DFT results

ZnCd3Zr4Bi4 (I4mm) / PET-OMat-S (machine-learned potential) / G_VRH 17.92 GPa / aggregate Young's modulus Y (VRH) 48.24 GPa / elastic modulus C11 80.61 GPa / elastic modulus C12 29.56 GPa / elastic modulus C13 38.92 GPa / elastic modulus C33 97.72 GPa
NbRuSi (P-6m2), (10-10) biaxial strain, ε∥ = +3%, ε⊥ = 0 / hybrid DFT (HSE06) / calculated energy band gap 0.00 eV; vs experiment: unstrained NbRuSi (TiFeSi type, oI36, Ima2): band gap 0 eV (a metal, no gap)